Calculated properties

formula  case  functional  remark  log10(k_f/s⁻¹) at 200 °C  log10(k_f/s⁻¹) at 300 °C  log10(k_f/s⁻¹) at 400 °C  base-10 logarithm of the per-site reverse rate constant in s⁻¹ at 300 °C and unit coverages
the reaction SiN(CH3)2* → N(CH3)2* + Si* on Mo(110)  -  harmonic transition-state theory on rev-vdW-DF2  this method missed its lab check on barriers  6.9  7.8  8.4  5.6
reaction Rh(acac)* → Rh* + acac* on Rh(111)  acac: acetylacetonate  harmonic transition-state theory on RPBE//rev-vdW-DF2  the saddle has no imaginary mode on a rigid slab  3.1  4.7  5.8  10.1